First-principles data

clean Mo(110) surface, reaction [C4H7O]* + Mo(CO)6 → [C4H7O]Mo(CO)5* + CO at a full inhibitor layer of butanal (bound by butanal → C4H7O* + ½ H2; 5.9 per nm²), A = 1.54 nm², P = 10 Pa | transition-state theory on rev-vdW-DF2//r2SCAN+rVV10 (remark: not checked against measurements; from a constrained structure, not a true saddle; the final products' energy is unknown; with estimated vibrations) | lg(r_net / s⁻¹) per site, competing pathways excluded, T = 150 °C: -47.5 | lg(r_net / s⁻¹) per site, competing pathways excluded, T = 250 °C: -39.1 | lg(r_net / s⁻¹) per site, competing pathways excluded, T = 350 °C: -33.4
clean W(110) surface, reaction Mo(CO)6 → Mo(CO)5* + CO* at a full inhibitor layer of thiophene (bound by thiophene → C4H4S*; 2.7 per nm²), less one molecule per cell,, A = 1.48 nm², P = 10 Pa | transition-state theory on r2SCAN+rVV10 (remark: not checked against measurements; an upper limit; other bonds change too; with estimated vibrations) | lg(r_net / s⁻¹) per site, competing pathways excluded, T = 150 °C: 4.2 | lg(r_net / s⁻¹) per site, competing pathways excluded, T = 250 °C: 4.2 | lg(r_net / s⁻¹) per site, competing pathways excluded, T = 350 °C: 4.1
clean Ru(0001) surface, reaction [C4H9S]* + HfCpCl3 → Cl* + [C4H9S]Hf(C5H5)Cl2 (HfCpCl3 = trichloro(cyclopentadienyl)hafnium) at a full inhibitor layer of butanethiol (bound by BuSH → C4H9S* + ½ H2; 5.7 per nm²), less one molecule per cell,, A = 1.57 nm², P = 10 Pa | transition-state theory on r2SCAN+rVV10 (remark: not checked against measurements; from a constrained structure, not a true saddle; with estimated vibrations) | lg(r_net / s⁻¹) per site, competing pathways excluded, T = 150 °C: -12.4 | lg(r_net / s⁻¹) per site, competing pathways excluded, T = 250 °C: -10.4 | lg(r_net / s⁻¹) per site, competing pathways excluded, T = 350 °C: -9.0
a-Si3N4 slab terminated by NH2 (4.3 nm⁻²) and NH (4.3 nm⁻²), reaction [C4H11O3Si]* + Mo(CO)6 → [C4H11O3Si]Mo(CO)5* + CO at a full inhibitor layer of butyltrihydroxysilane (bound by Si(nBu)(OH)3 + NH2* → SiC4H11O3* + NH3; 3.4 per nm²), A = 1.16 nm², P = 10 Pa | transition-state theory on rev-vdW-DF2//r2SCAN+rVV10 (remark: not checked against measurements; from a constrained structure, not a true saddle; its edge-sharing tetrahedra may be unusually reactive; one patch of a glass that a learned potential made; the separated products may be too high; the slab has a lower form; with estimated vibrations) | lg(r_net / s⁻¹) per site, competing pathways excluded, T = 150 °C: -18.2 | lg(r_net / s⁻¹) per site, competing pathways excluded, T = 250 °C: -14.8 | lg(r_net / s⁻¹) per site, competing pathways excluded, T = 350 °C: -12.4
amorphous HfO2 with 6.7 OH/nm², reaction O-H* + Hf(MeCp)2Me2 → O-Hf(MeCp)2Me* + CH4 (Hf(MeCp)2Me2 = dimethylbis(methylcyclopentadienyl)hafnium) at a full inhibitor layer of bis(dimethylamino)dimethylsilane (bound by SiMe2(NMe2)2 + H* → SiC4H12N* + C2H7N; 1.7 per nm²), less one molecule per cell,, A = 1.19 nm², P = 10 Pa | transition-state theory on r2SCAN+rVV10 (remark: not checked against measurements; one patch of a glass that a learned potential made; with estimated vibrations) | lg(r_net / s⁻¹) per site, competing pathways excluded, T = 150 °C: -0.3 | lg(r_net / s⁻¹) per site, competing pathways excluded, T = 250 °C: -0.6 | lg(r_net / s⁻¹) per site, competing pathways excluded, T = 350 °C: -0.9
clean TiN(100) surface, reaction [C4H9S]* + HfCl4 → Cl* + [C4H9S]HfCl3 at a full inhibitor layer of butanethiol (bound by BuSH → C4H9S* + ½ H2; 5.6 per nm²), A = 1.78 nm², P = 10 Pa | transition-state theory on r2SCAN+rVV10 (remark: not checked against measurements; from a constrained structure, not a true saddle; in the adsorbed product the ligand only bridges to the surface; other bonds change too; the reference layer relaxed to a lower form; the top may be a constrained point on the way into the layer; with estimated vibrations) | lg(r_net / s⁻¹) per site, competing pathways excluded, T = 150 °C: -29.0 | lg(r_net / s⁻¹) per site, competing pathways excluded, T = 250 °C: -23.6 | lg(r_net / s⁻¹) per site, competing pathways excluded, T = 350 °C: -19.9
amorphous SiO2 with 4.1 OH per nm², reaction [CH3O3S]* + Mo(CO)6 → [CH3O3S]Mo(CO)5* + CO at a full inhibitor layer of methanesulfonic acid (bound by MeSO3H + OH* → CH3SO3* + H2O; 3.4 per nm²), 1.45 nm² cell, gas at 10 Pa | transition-state theory on r2SCAN+rVV10 (remark: not checked against measurements; one patch of a glass that a learned potential made; the slab has a lower form; with estimated vibrations) | lg(r_net / s⁻¹) per site, competing pathways excluded, T = 150 °C: -11.2 | lg(r_net / s⁻¹) per site, competing pathways excluded, T = 250 °C: -9.0 | lg(r_net / s⁻¹) per site, competing pathways excluded, T = 350 °C: -7.5
amorphous Al2O3 with 7.2 OH/nm², reaction CoCp(CO)2 → Co(CO)2* + C5H5* (CoCp(CO)2 = dicarbonyl(cyclopentadienyl)cobalt), A = 1.11 nm², P = 10 Pa | transition-state theory on HSE06-D3(BJ)//r2SCAN+rVV10 (remark: r2SCAN+rVV10 missed its lab check on sticking probabilities; a higher saddle may lie on the way; includes a surface proton's move; one patch of a glass that a learned potential made; other bonds change too; the product can fall back, so it assumes a further step that takes 1 s; the product is barely a minimum; the saddle covers only part of the step; the slab has a lower form; with estimated vibrations) | lg(r_net / s⁻¹) per site, competing pathways excluded, T = 150 °C: -27.1 | lg(r_net / s⁻¹) per site, competing pathways excluded, T = 250 °C: -24.7 | lg(r_net / s⁻¹) per site, competing pathways excluded, T = 350 °C: -23.0 | lg(r_net / s⁻¹) per site, competing pathways excluded, T = 450 °C: -21.7
hydroxylated monoclinic ZrO2(-111), with 4.5 bridging OH per nm², reaction O-H* + Ru(EtCp)2 → O-Ru(EtCp)* + EtCpH (Ru(EtCp)2 = bis(ethylcyclopentadienyl)ruthenium) at a full inhibitor layer of butylphosphonic acid (bound by BuPO3H2 + OH* → PC4H10O3* + H2O; 4.5 per nm²), less one molecule per cell,, 1.33 nm² cell, gas at 10 Pa | transition-state theory on r2SCAN+rVV10 (remark: not checked against measurements; from a constrained structure, not a true saddle; the final products' energy is unknown; the reference layer relaxed to a lower form; with estimated vibrations) | lg(r_net / s⁻¹) per site, competing pathways excluded, T = 150 °C: -54.8 | lg(r_net / s⁻¹) per site, competing pathways excluded, T = 250 °C: -44.7 | lg(r_net / s⁻¹) per site, competing pathways excluded, T = 350 °C: -37.8